Simulation summary

Formula, Space group, Case, Functional, Remark, Result
InGa2B2Sb5, R3m, "(11-20) surface, 8.2 Å film", DFT-HSE06, -, ionization energy 4.86 eV
WV2O6 (100), "P4_2/mnm, #136", 9.3 Å thick, DFT-r2SCAN, "doubtful: the run may have ended in a false, metastable or unconverged electronic or spin state", density of states within about 0.2 eV of the Fermi level 0.210 states/eV per atom; spin polarisation near the Fermi level 94.36 %; largest spin moment on one atom 1.637 μB